EuFe2P2 [I4/mmm] by r2SCAN => nearest neighbours (Fe–P) 2.27 Å, nearest neighbours (Eu–P) 3.15 Å
Rb2Tl2HgBr6 [No. 12] by r2SCAN+rVV10 shifted to the HSE06 gap => onset of direct absorption at 1 per μm 2.97 eV, calculated onset above band gap 0.20 eV, onset of direct absorption at 10 per μm 3.26 eV, direct absorption at 589 nm 0.00 per μm, efficiency of an ideal solar cell 0.5 μm thick by direct absorption 5.1 %